DFT results

Crystal & Symmetry & Case & Theory & Result \\
\hline
cubic Laves phase EuIr$_{2}$ & - & - & PBEsol & D(E) averaged from about 0.4 eV below to about 0.4 eV above E$_{F}$ 2.459 states/eV per atom; spin polarisation near the Fermi level 73.98 %; maximum local spin moment 6.388 μ_B \\
Y3Pd2In3 & P31m & neutral Y vacancy, 24-atom cell & PBEsol & D(E) averaged from about 0.4 eV below to about 0.4 eV above E$_{F}$ 0.619 states/eV per atom \\
Pt$_{6}$PdAl & P4/mmm & - & rVV10 & D(E) averaged from about 0.4 eV below to about 0.4 eV above E$_{F}$ 0.938 states/eV per atom \\
NbCrNi$_{14}$ & P4/mmm & - & BEEF-vdW & D(E) averaged from about 0.4 eV below to about 0.4 eV above E$_{F}$ 1.441 states/eV per atom; spin polarisation near the Fermi level -15.90 %; maximum local spin moment 1.524 μ_B \\
ScCoNiGe$_{2}$ & I$\bar{4}$m2 & - & r2SCAN & D(E) averaged from about 0.4 eV below to about 0.4 eV above E$_{F}$ 0.472 states/eV per atom; spin polarisation near the Fermi level 8.26 %; maximum local spin moment 1.104 μ_B \\
Sr$_{2}$Cu & Pnma & barium incorporated on the strontium sublattice (BaSr) (site 1 of 2), 1 in 16 & r²SCAN+SOC & D(E) averaged from about 0.4 eV below to about 0.4 eV above E$_{F}$ 0.839 states/eV per atom \\
LaIrSn & P31m & indium incorporated on the tin sublattice (InSn), 1 in 9 & mBEEF & D(E) averaged from about 0.4 eV below to about 0.4 eV above E$_{F}$ 0.588 states/eV per atom \\
Y$_{6}$FeSb$_{2}$ & P$\bar{6}$2m & tin incorporated on the antimony sublattice (SnSb), 25% Sn & LDA & D(E) averaged from about 0.4 eV below to about 0.4 eV above E$_{F}$ 1.109 states/eV per atom; total spin magnetic moment of the cell 0.003 μ_B; maximum local spin moment 0.005 μ_B \\
CaPd4Al6 & P-6m2 & - & WC & D(E) averaged from about 0.4 eV below to about 0.4 eV above E$_{F}$ 0.349 states/eV per atom \\
HfTa$_{2}$Nb$_{3}$N$_{6}$ & P$\bar{6}$m2 & zirconium incorporated on the tantalum sublattice (ZrTa), 1 in 8 & N12 & D(E) averaged from about 0.4 eV below to about 0.4 eV above E$_{F}$ 0.252 states/eV per atom \\
Cs$_{2}$Mo$_{3}$As$_{3}$ & P$\bar{6}$m2 & phosphorus incorporated on the arsenic sublattice (PAs) (site 2 of 2), 1 in 12 & BEEF-vdW & D(E) averaged from about 0.4 eV below to about 0.4 eV above E$_{F}$ 0.556 states/eV per atom \\
Re$_{4}$FeSi$_{3}$ & I4/mcm & - & r²SCAN+SOC & D(E) averaged from about 0.4 eV below to about 0.4 eV above E$_{F}$ 0.667 states/eV per atom; maximum local spin moment 2.533 μ_B; magnitude of the largest atomic orbital magnetic moment 0.047 μ_B \\